DFT results

1. monoclinic MoNdBa2O6 (space group #12): r2SCAN+U per-atom electron population of the occupied O(2p) states 5.0, occupied O 2p band centre relative to the VBM -3.28 eV
2. triclinic Rb2Al2O9P2 (space group #2): r2SCAN shifted to the HSE06 gap static refractive index n(0) 1.52, ε_inf 2.32, RI at 589 nm 1.53, Δn(λ → ∞) 0.013, refractive-index anisotropy at 589 nm 0.014, Vd 82
3. C17H10FN3O2 (space group P-1): r2SCAN+rVV10 shifted to the HSE06 gap principal refractive index at 589 nm (27° from b) 1.56, principal refractive index at 589 nm (34° from a) 2.01, refractive index n for 589 nm light polarised at 33° to the c axis 2.49
4. tetragonal ZnMoV2 (space group #123): r²SCAN worst-axis ρ0λ 33.0 ×10⁻¹⁶ Ω m²
5. orthorhombic La4Se5S (space group #71): r2SCAN+rVV10 calculated bandgap energy 0.95 eV
6. orthorhombic HgGdKTe3 (space group #63): r2SCAN+rVV10 me* 0.29 mₑ
7. tetragonal Ag3Sr5 (space group #140): r²SCAN Ag–Ag nearest-neighbor distance 2.84 angstrom, closest Sr–Ag contact distance 3.36 angstrom
8. tetragonal Rh5MnS (space group #123): r²SCAN shear elastic modulus 93.9 GPa, elastic modulus 246 GPa, Poisson's coefficient ν 0.31, mass per unit volume 10.2 g/cm³, bulk modulus of elasticity 217 GPa, AU 0.37
9. rhombohedral TiZrF6 (space group #166): r2SCAN+U mass per unit volume 2.98 g/cm³
10. cubic SnRhRuMg (space group #216): r²SCAN absorption cross section per unit volume of a small sphere in water from 400 to 700 nm 18 μm²/μm³, absorption cross section per unit volume of a small sphere in water from 700 to 1350 nm 9.2 μm²/μm³
11. ZnIn2Ga6 (space group P2/m): r²SCAN Zn 3d contribution to N(EF) in states per eV per Zn atom 0.012, In 5s contribution to N(EF) in states per eV per In atom 0.092, In 5p contribution to N(EF) in states per eV per In atom 0.27, Ga 4s contribution to N(EF) in states per eV per Ga atom 0.10, Ga 4p contribution to N(EF) in states per eV per Ga atom 0.28
12. trigonal Ti2CdBa3O8 (space group #164): r²SCAN volume per atom 16.4 Å³ per atom
13. rhombohedral Zr3O (space group #167): r²SCAN mean interband ε″ (800–2500 nm) 35
14. cubic Ag7Sb (space group #225): r²SCAN shear elastic modulus 23.4 GPa, elastic modulus 64.7 GPa, Poisson's coefficient ν 0.38, mass per unit volume 9.94 g/cm³, bulk modulus of elasticity 92.6 GPa, AU 1.7
15. orthorhombic NiBaSi (space group #64): r²SCAN CIELAB lightness L* 73, a* 1, CIE 1976 b* coordinate 11, C* (CIELAB color) 11
16. tetragonal HgTl4I6 (space group #128): r2SCAN+SOC r2SCAN-calculated gap including spin-orbit effects 1.24 eV